Calculated properties

Mn6NiBi2 (P-62m) by r2SCAN (remark: not the ground state; doubtful: it relaxed to a cell whose proportions differ from the given one's by over 8%) → ΔE_f 0.1 eV/atom